Simulation summary

compound & space group & case & method & remark & result \\
\hline
AgTe$_3$ & Im$\bar{3}$m & - & revPBE+D3(BJ) & doubtful & average DOS within approximately ±0.2 eV of the Fermi level 0.413 states/eV per atom; mean Fermi speed 8.104 10⁵ m/s \\
Ga$_2$Al$_2$N$_3$P & P3m1 & - & GGA-PBE & - & average DOS within approximately ±0.2 eV of the Fermi level 0.052 states/eV per atom \\
Fe4Pd2AlBi & R3m & - & revPBE & - & average DOS within approximately ±0.2 eV of the Fermi level 0.537 states/eV per atom; spin polarization P close to the Fermi level -30.19 %; highest spin magnetic moment among all atomic sites 3.053 μB \\
BaHg & Pm-3m & +2% biaxial strain in the (001) plane, other dimensions held & GGA-PBE & - & average DOS within approximately ±0.2 eV of the Fermi level 0.748 states/eV per atom; mean Fermi speed 6.171 10⁵ m/s; average in-plane stress (tensile positive) 1.035 GPa \\